Computed values

Calculations on AsLi4P3Zn4 [No. 8] with PBEsol yield a hole eff. mass (directional harmonic avg.) of 0.223 mₑ, a shear modulus (VRH average) of 44.98 GPa, a Young's modulus (Voigt–Reuss–Hill average) of 111.0 GPa, a max. Γ phonon freq. (computed cell) of 350.8 cm-1, a mixing enthalpy with respect to P63mc LiZnAs and P63mc LiZnP of 3.226 meV/atom and a ν_H of 0.233. With TASK, we obtain for PbBiF5 [C2/c] (remark: doubtful) a hole eff. mass (directional harmonic avg.) of 0.655 mₑ.